{"formula": "Ge(TeO3)2", "sg": "P2_1/c, no. 14", "case": "at 600 kelvin", "xc": "DFT (r2SCAN)", "lattice thermal conductivity κ_L [W/m-K]": 3.5, "κ_L (isotopically pure) [W/m-K]": 3.5, "lattice thermal conductivity including grain-boundary scattering (100 nm grains) [W/m-K]": 2.6, "thermal diffusivity α (lattice only) [mm²/s]": 1.4, "isochoric heat capacity per unit volume [MJ/(m³ K)]": 2.47, "anharmonic phonon linewidth as a percentage of phonon frequency (weighted by heat capacity)": 3.0}
{"formula": "Al4(P2S6)3", "sg": "C2, no. 5", "case": "at 300 kelvin", "xc": "r2SCAN+rVV10", "lattice thermal conductivity κ_L [W/m-K]": 5.9, "κ_L (isotopically pure) [W/m-K]": 6.0, "lattice thermal conductivity including grain-boundary scattering (100 nm grains) [W/m-K]": 3.3, "thermal diffusivity α (lattice only) [mm²/s]": 3.5, "isochoric heat capacity per unit volume [MJ/(m³ K)]": 1.68, "anharmonic phonon linewidth as a percentage of phonon frequency (weighted by heat capacity)": 1.4}
{"formula": "Mg6CdZnO8", "sg": "P4/mmm, no. 123", "case": "at 300 kelvin", "xc": "DFT (r2SCAN)", "lattice thermal conductivity κ_L [W/m-K]": 11, "κ_L (isotopically pure) [W/m-K]": 12, "lattice thermal conductivity including grain-boundary scattering (100 nm grains) [W/m-K]": 6.1, "thermal diffusivity α (lattice only) [mm²/s]": 3.4, "isochoric heat capacity per unit volume [MJ/(m³ K)]": 3.28, "anharmonic phonon linewidth as a percentage of phonon frequency (weighted by heat capacity)": 2.1}
{"formula": "Na2Pd3O4", "sg": "Immm, no. 71", "case": "at 300 kelvin", "xc": "DFT (r2SCAN)", "lattice thermal conductivity κ_L [W/m-K]": 20, "κ_L (isotopically pure) [W/m-K]": 20, "lattice thermal conductivity including grain-boundary scattering (100 nm grains) [W/m-K]": 13, "thermal diffusivity α (lattice only) [mm²/s]": 7.1, "isochoric heat capacity per unit volume [MJ/(m³ K)]": 2.75, "anharmonic phonon linewidth as a percentage of phonon frequency (weighted by heat capacity)": 1.0}